Calculated properties

When niobium on the silicon site (Nb(Si)) in 4H-SiC (4H polytype, quasi-cubic (k) Si site, charge +1, no free-carrier scattering, 1e20 defects/cm³) is calculated with HSE06 (partly with r2SCAN force constants) + T-matrix and Boltzmann transport (remark: the same calculation in r2SCAN missed its lab check on dopants that give free carriers; the defect's scattering is probably a little low; from a small supercell, whose images affect the defect strongly), the mean phonon relaxation rate due to defect scattering at 2 THz is 0.84 ns⁻¹, the mean phonon relaxation rate due to defect scattering at 3 THz is 7.3 ns⁻¹, the mean phonon relaxation rate due to defect scattering at 4 THz is 94 ns⁻¹, the mean phonon relaxation rate due to defect scattering at 6 THz is 250 ns⁻¹, the mean phonon relaxation rate due to defect scattering at 8 THz is 92 ns⁻¹ and the mean phonon relaxation rate due to defect scattering at 12 THz is 72 ns⁻¹.
When the ionizing collision of an electron with a free MgF(OH) molecule producing Mg(OH) + F⁺ + 2e is calculated with ωB97M-V//ωB97X-D3(BJ) (remark: not checked against measurements), the 0 K thermochemical threshold energy is 23.50 eV.
We ran r2SCAN+rVV10 on the reaction [CO2]H* + RuO4 → [CO2]ORuO2(OH)* at a full inhibitor layer of HCOOH (bound by HCOOH + OH* → CHO2* + H2O; 1.4 per nm²), less one molecule per cell, on amorphous SiO2 with a methylated surface, used as a model of SiOCH, having 2.8 Si-CH3 and 1.4 OH per square nanometer (1.45 nm² cell) (remark: not checked against measurements; one patch of a glass that a learned potential made; the slab may have a lower form) and found that its transition-state level, with the zero of energy at the separated reactants is 0.34 eV, its E_a from the adsorbed state is 0.91 eV and its reaction energy with the products still adsorbed, referenced to the separated reactants is -1.98 eV.
We ran DFT (r2SCAN) on ZrO2 with tantalum on 12.5% of its cation sites and charge-compensating vacancies on 3.12% of its cation sites, in the polar orthorhombic Pca2_1 phase (stress-free, one quasi-random Zr27Ta4O64 cell, uniform polarization reversal through the tetragonal structure) (remark: not checked against measurements) and found that its barrier height for polarization switching is 38.4 meV per formula unit, its total energy change on polarization reversal with the dopant configuration frozen is 8.7 meV per formula unit and its spontaneous polarisation along c, taken as half the switched charge is 52.5 μC/cm².
When the bcc Mo(001) / Ni-terminated CsCl-type NiAl(001) junction (listed from the bottom up, matched at 4:5 surface cells, strained by up to 0.8%, each crystal's close-packed rows turned from the last one's by 27°) is calculated with DFT (r2SCAN) (remark: an idealized interface), the areal Bader charge density of the bottom Mo is 3.4 e/nm² and the net Bader charge per area σ_Bader of the upper NiAl is -3.4 e/nm².
We ran harmonic transition-state theory on optB88-vdW//rev-vdW-DF2 on the reaction TiBr4* → TiBr3* + Br* on Si-terminated C54-TiSi2(111) precovered with 17.6 Ti per nm² (1.36 nm² cell) (remark: the same calculation in rev-vdW-DF2 missed its lab check on clean surfaces' barriers; the program warned about an electronic state; it may split as it lands; may be too fast, as any rise to the separated fragments isn't counted) and found that its log10 of the rate constant of the forward reaction in s⁻¹ at 200 °C is 11.6, its log10 of the rate constant of the forward reaction in s⁻¹ at 300 °C is 11.8 and its log10 of the rate constant of the forward reaction in s⁻¹ at 400 °C is 11.9.
When the gas-phase reaction Ni(OAc)2 → Ni(OAc) + OAc is calculated with a collision-limit estimate on r2SCAN-D4//PBE0-D3(BJ) (remark: not checked against measurements; a ground state's spin is unsure), the log10 of the upper limit to the high-pressure-limit rate constant (s⁻¹) at 200 °C is -25.3, the log10 of the upper limit to the high-pressure-limit rate constant (s⁻¹) at 300 °C is -17.5 and the log10 of the upper limit to the high-pressure-limit rate constant (s⁻¹) at 400 °C is -12.0.
When the reaction N-H* + InMe3 → N-InMe2* + CH4 (first ligand exchange) on β-Si3N4(0001) surface with 6.0 NH2/nm² and 6.0 NH/nm² (1.50 nm² cell) is calculated with ωB97M-V//r2SCAN+rVV10 with a CCSD(T) cluster correction (remark: r2SCAN+rVV10 missed its lab check on barriers), the activation barrier from the adsorbed state is 1.54 eV, the ΔE‡ measured from the infinitely separated reactants is 0.44 eV and the E_a,rev (from adsorbed products) is 1.49 eV.
We ran DFT (r2SCAN) on interstitial H in amorphous In-Ga-Zn oxide (In:Ga:Zn = 10:1:1) (mean over sites) (remark: a learned potential made the glass; not checked against measurements) and found that its E_m,min for one proton hop to another O, q = +1 is 0.68 eV.
We ran r2SCAN+rVV10//rev-vdW-DF2 on the reaction CH3CH(CH3)NCHCNC(CH2)CH3* → CH3CH(CH3)NCHC* + CH3C(CH2)N* on Si-terminated NiSi2(111) (remark: the same calculation in rev-vdW-DF2 missed its lab check) and found that its intrinsic activation energy of the surface step, from the adsorbed reactant is 1.08 eV.
When the 180° (100) domain wall of tetragonal BaTiO3 (at -1% biaxial strain across the polar axis) is calculated with LDA on r2SCAN+rVV10 geometries (remark: not checked against measurements; may not be converged with the cell's length), the domain-wall sideways-motion barrier per unit area (entire wall advancing one step) is 70.3 mJ/m².
We ran harmonic transition-state theory on r2SCAN+rVV10//rev-vdW-DF2 on the elementary step *N2H4 → 2 *NH2 on Rh(111) in the presence of 4.0 preadsorbed NH species per nm² (1.01 nm² cell) (remark: the same calculation in rev-vdW-DF2 missed its lab check on clean surfaces' barriers; the slab's lower magnetic state isn't used) and found that its log10 of the rate constant of the forward reaction in s⁻¹ at 200 °C is 7.9, its log10 of the rate constant of the forward reaction in s⁻¹ at 300 °C is 8.7, its log10 of the rate constant of the forward reaction in s⁻¹ at 400 °C is 9.2 and its common logarithm of the rate constant of the back reaction in s⁻¹ per site, at 300 °C and unit coverages is -2.8.
We ran transition-state theory on optB88-vdW//r2SCAN+rVV10 on the reaction acetone → C3H5O* + H* (by C-H scission, with the H going to the surface's N) on bare TiN(100) (1.16 nm² cell, gas at 10 Pa) (remark: r2SCAN+rVV10 missed its lab check on sticking probabilities; its electronic state is in doubt; the product can fall back, so it assumes a further step that takes 1 s; with estimated vibrations) and found that its common logarithm of the net per-site reaction rate in s⁻¹ at 150 °C, competition from other reactions ignored is -5.5, its common logarithm of the net per-site reaction rate in s⁻¹ at 250 °C, competition from other reactions ignored is -7.1, its common logarithm of the net per-site reaction rate in s⁻¹ at 350 °C, competition from other reactions ignored is -8.1 and its common logarithm of the net per-site reaction rate in s⁻¹ at 450 °C, competition from other reactions ignored is -8.9.
We ran DFT (r2SCAN) on an In atom (bonded to 5 O; 3.77 Å from the defect) at an O vacancy holding one H (charge -1; as H on metal; the missing O was bonded to 3 In and 1 Zn; nearest metals Zn at 1.6 Å, In at 2.1 Å, In at 2.2 Å, In at 3.6 Å and In at 3.7 Å) in a-InGaZnO (In:Ga:Zn = 4:1:1) (remark: such values missed their lab check, which had only other elements; a learned potential made the glass; it may ionize in a larger cell; metals trap two of the electrons, and in HSE06 such forms are almost never as stable as charge +1; includes a lasting rearrangement of the glass) and found that its C_Q(¹¹⁵In) is 172 MHz and its asymmetry η_Q of the quadrupole coupling tensor is 0.31.
We ran ωB97M-V/C-PCM//B3LYP-D4 on the aqueous cleavage of the B-N bond of B(OH)2-NHBH2 (a cluster model of boron nitride) by F⁻ (3 further explicit waters, etchant at 1 mol/L, associative path) (remark: this method missed its lab check; the change with temperature is unreliable) and found that its log10 of the Eyring rate constant per bond (s⁻¹) at 80 °C and 1 M etchant is -5.3.
We ran DFT (r2SCAN) on interstitial O in amorphous In-Ga-Zn oxide (In:Ga:Zn = 2:3:1) (charge -1, with O bonded to In at 2.25 Å, In at 2.44 Å, In at 2.56 Å) (remark: a learned potential made the glass) and found that its Bader effective charge of that O is -0.82 e.
We ran transition-state theory on ωB97M-V//PBE0-D3(BJ) on the gas-phase reaction Sn(hmds)2 + NH3 → Sn(NH2)(hmds) + SiMe3(NHSiMe3) (hmds: bis(trimethylsilyl)amido) (remark: not checked against measurements; the barrier from the reactants' complex may be much higher) and found that its log10 of the pseudo-first-order rate constant in s⁻¹ at 100 Pa of co-reactant and 200 °C is 0.5, its log10 of the pseudo-first-order rate constant in s⁻¹ at 100 Pa of co-reactant and 300 °C is 0.8 and its log10 of the pseudo-first-order rate constant in s⁻¹ at 100 Pa of co-reactant and 400 °C is 1.0.
When a Ga atom (neighbours O at 1.85, 1.87, 1.96 and 2.06 Å; H at 1.67 Å; nearest metal Zn at 2.82 Å; 1.67 Å from the defect) at interstitial H (charge -1; as H on metal; nearest metals Ga at 1.7 Å, Ga at 1.8 Å, Ga at 2.5 Å, In at 2.8 Å and Ga at 3.2 Å) in InGaZnO4 (amorphous, quench rate = 270 K/ps) is calculated with HSE06 ΔSCF on r2SCAN geometries (remark: not checked against measurements; a learned potential made the glass; usually not the lowest form at this charge; includes a lasting rearrangement of the glass; without the cell's charged background, about 0.2 eV higher per unit of positive charge), the Ga 2p core-level binding energy shift relative to the Ga average in the defect-free film is -0.64 eV.
We ran r2SCAN with HSE06 band edges on iron on the germanium site (Fe(Ge)) in hexagonal GeO2 (remark: a further charge may be stable; the carriers may be the host's own; a charge may not be stable; this method missed its lab check) and found that its highest stable charge q is 2 e.
When the isolated neutral Ba–Tl diatomic system (lowest electronic state found, classical scattering by the repulsive part of the potential, by centre-of-mass energy) is calculated with scalar-relativistic PBE0 (remark: not checked against measurements), the σ_MT(E = 100 eV) is 6.32 Å², the σ_MT(E = 300 eV) is 4.05 Å², the σ_MT(E = 1000 eV) is 2.36 Å² and the σ_MT(E = 3000 eV) is 1.32 Å².
We ran r2SCAN-D4//ωB97X-D3(BJ) on the fragmentation of an isolated WCl5(OH) molecule into WCl5⁻ and OH upon electron attachment (remark: not checked against measurements) and found that its 0 K thermochemical threshold energy is -0.01 eV.
We ran optB88-vdW//r2SCAN+rVV10 on the reaction O-H* + Hf(NMe2)4 → O-Hf(NMe2)3* + HNMe2 (Hf(NMe2)4 = tetrakis(dimethylamido)hafnium) at a full inhibitor layer of (dimethylamino)trimethylsilane (bound by SiMe3(NMe2) + H* → SiC3H9* + C2H7N; 3.9 per nm²), less one molecule per cell, on amorphous Ta2O5 surface with an OH density of 4.7 nm⁻² (1.27 nm² cell) (remark: not checked against measurements; one patch of a glass that a learned potential made; the slab has a lower form) and found that its reaction energy with the products still adsorbed, referenced to the separated reactants is -1.10 eV and its reaction energy from the separated reactants to the separated products is -1.09 eV.
When atomic H adsorbed on the clean InAs(110) surface (coverage 0.64 per nm²) is calculated with rev-vdW-DF2//r2SCAN+rVV10 (remark: the same calculation in r2SCAN+rVV10 missed its lab check), the adsorption energy (negative if bound) is -1.90 eV and the adsorption energy using one-half the total energy of free H2 as the zero is 0.53 eV.
We ran ωB97M-V//ωB97X-D3(BJ) on the gas-phase dissociation InH2(NHMe)⁺ → InH(NHMe) + H⁺ (remark: not checked against measurements) and found that its energy change on dissociation at 0 K is 8.72 eV.